crystal; space group; system; functional; remark; surface energy γ [J/m²]
orthorhombic TiNb5; Cmmm; (100) face, 4.6 Å slab; r2SCAN meta-GGA; -; 2.2
monoclinic K2PdF4; C2/m; (110) face, 15.0 Å slab; HSE06 hybrid DFT; -; 0.3
tetragonal double perovskite Ba2YTaO6; -; (100) face, 8.9 Å slab; HSE06 hybrid DFT; -; 1.1
tetragonal TaAs2; I4/mmm; (001) face, 8.5 Å slab; PET-OMat-S (machine-learned potential); -; 0.3
tetragonal Au5Cu; P4/mmm; (110) face, 4.0 Å slab; HSE06 hybrid DFT; doubtful: it includes the strain energy of another functional's geometry; 1.1
tetragonal TiNbGe; P4/nmm; (101) face, 9.7 Å slab; GGA-PBEsol; -; 2.6
columbite-type SnO2; -; (110) face, 7.3 Å slab; rigid-ion Morse (force field); -; 2.0
orthorhombic HfTa5Mn6; Cmmm; (010) face, 6.5 Å slab; PET-OMat-S (machine-learned potential); -; 2.8